Computed values

BaCl6LaNa (P3), anion: Cl
functional: r2SCAN+rVV10
energy of hydrolysis to HCl: 0.17 eV per H₂O